First-principles data

With HSE06 ΔSCF on r²SCAN+rVV10 geometries, we obtain for a Cl atom (bonded to H, and to Hf of the surface; donating an H bond to F) of intact adsorbed HCl on F-terminated amorphous HfO2 (6.7 F nm⁻²) (coverage 0.84 per nm²) (remark: not checked against measurements; one small patch, and a learned potential made the glass; the surface is metastable, as it has a lower form; at best metastable, as a reacted form is lower) a ΔBE(Cl 2p3/2) vs. Cl bonded to H in HCl(g) of -0.38 eV.